DFT results

formula, space group, system, functional, remark, result
AgInSn2, P4/mmm, -, DFT-LDA, -, volume per atom 22.9 Å³ per atom
AgGa3As2Se2, P-4m2, -, PET-MAD-S 1.6 (machine-learned potential), -, formation energy per atom -0.48 eV atom⁻¹
Ba2GaTaO6, Fm-3m, -, DFT (PBEsol), -, ε(0) 27.4
hexagonal MoNi3, P63/mmc, -, DFT-LDA, -, density of states within about 0.2 eV of the Fermi energy 1.045 states/eV per atom
Ag2ZnPbTe4, I-42m, at 4 GPa, DFT-LDA, without LO-TO splitting, ω_max(Γ) 218 cm^-1
GaAl2BP4, R3m, on the lattice of GaAl2BAs4, DFT (PBEsol), -, minimum optical phonon frequency ω_min at the Γ point (imaginary modes negative) 78.80 cm^-1
TaZnGe2, P4/nmm, -, HSE06 hybrid DFT, -, formation energy per atom -0.03 eV atom⁻¹
tetragonal Al2Mo3, P4/mbm, -, r2SCAN meta-GGA, -, density of states within about 0.2 eV of the Fermi energy 0.750 states/eV per atom
tetragonal FeMnNi5Pt, P4/mmm, -, DFT (PBEsol), -, minimum optical phonon frequency ω_min at the Γ point (imaginary modes negative) 123.9 cm^-1
trigonal AlGa2PSb2, P3m1, -, SCAN, -, calculated bandgap energy 0.00 eV
La2BiO2, I4/mmm, +1.6% biaxial strain in the (001) plane, HSE06 hybrid DFT, -, volume per atom 24.1 Å³ per atom
AgBSe2, I-42d, -, DFT-LDA, doubtful: it includes the strain energy of another functional's geometry, formation energy per atom -0.02 eV atom⁻¹
ZnBiP, I212121, -, r2SCAN meta-GGA, without LO-TO splitting, ω_max(Γ) 332 cm^-1
rhombohedral HgMgS2, R-3m, under biaxial strain of +1% in the (0001) plane, DFT-LDA, -, "strain energy 0.875 meV atom⁻¹; average in-plane normal stress (+ tensile, − compressive) 0.724 GPa"
Na2ScO6Cl, R-3, -, sX-LDA, -, calculated bandgap energy 3.96 eV
cubic InOSr3, Pm-3m, under biaxial strain of -1% in the (001) plane, SevenNet-l3i5 (machine-learned potential), -, "strain energy 1.237 meV atom⁻¹; average in-plane normal stress (+ tensile, − compressive) -0.698 GPa"